Simulation summary

Crystal  Case  Method  Remark  Energy relative to the wurtzite phase [meV per formula unit]
B3 (zinc blende) Al0.67Sc0.33N substitutionally doped with 4.17 cation% Ti and 4.17 anion% C  fully relaxed, single Al30Sc16Ti2C2N46 SQS  LDA  not checked against measurements  120.3